Simulation summary

B20 NiSi, -1.2% [001] uniaxial strain / HSE06 / density of states within about 0.2 eV of the Fermi level 0.225 states/eV per atom / energy relative to the unstrained cell 0.129 meV/atom / uniaxial stress, positive in tension 0.416 GPa
Co<sub>3</sub>PtGeSi<sub>3</sub> (No. 146) / r²SCAN+rVV10 / density of states within about 0.2 eV of the Fermi level 0.438 states/eV per atom
Ba2Au4ZnGaIn2 (C222), +1% biaxial strain in the (001) plane / BEEF-vdW / density of states within about 0.2 eV of the Fermi level 0.574 states/eV per atom / energy relative to the unstrained cell 0.556 meV/atom / mean in-plane stress, positive in tension 0.394 GPa
BaNiSn<sub>2</sub>Ge (No. 107), in the SrNiSn<sub>2</sub>Ge lattice / r²SCAN+rVV10 / density of states within about 0.2 eV of the Fermi level 0.321 states/eV per atom
HgZnSi<sub>2</sub>Bi<sub>4</sub> (No. 82) / r2SCAN / density of states within about 0.2 eV of the Fermi level 0.054 states/eV per atom
La<sub>4</sub>Sc (No. 87) / r2SCAN / density of states within about 0.2 eV of the Fermi level 1.488 states/eV per atom / Drude plasma energy (mean over directions) 3.286 eV / Drude plasma energy (in the basal plane) 3.073 eV / Drude plasma energy (along c) 3.674 eV / resistivity times mean free path, ρλ (mean over directions) 15.70 10⁻¹⁶ Ω m² / resistivity times mean free path, ρλ (in the basal plane) 18.44 10⁻¹⁶ Ω m²
YTiIr2Al (I-4m2) / optB88-vdW / density of states within about 0.2 eV of the Fermi level 0.768 states/eV per atom
TiTaGe (No. 59) / LDA / density of states within about 0.2 eV of the Fermi level 0.680 states/eV per atom
Cu<sub>5</sub>Sn (No. 216) / MS-B86bl / density of states within about 0.2 eV of the Fermi level 0.406 states/eV per atom
GeSe (No. 139), at 2 GPa / LDA / density of states within about 0.2 eV of the Fermi level 0.210 states/eV per atom / mean Fermi velocity 7.258 10⁵ m/s
V2Ru3In (P4/mmm) / PBEsol / density of states within about 0.2 eV of the Fermi level 0.934 states/eV per atom / shear modulus (Hill average) 87.41 GPa / Young's modulus (Hill average) 231.3 GPa / elastic constant C11 352.5 GPa / elastic constant C12 173.3 GPa / elastic constant C13 174.3 GPa
Zr3C (Immm) / LDA / density of states within about 0.2 eV of the Fermi level 0.884 states/eV per atom / mean Fermi velocity 2.892 10⁵ m/s